Task: estimate the hybrid DFT (HSE06) result for Mn on Ga's site in zinc-blende GaAs (F-43m) (charge 0, spin 2, about C3v symmetry, nucleus: As with 4 Ga at 2.45 to 2.46 Å, 6.2 Å from the atom with the most spin, mean of 3 alike).
Answer: quadrupole coupling constant e²qQ/h of ⁷⁵As 7.62 MHz, quadrupole asymmetry parameter 0.10, Voronoi spin population of the atom -0.025 electrons and atomic p spin population ρp (PAW sphere) -0.016 electrons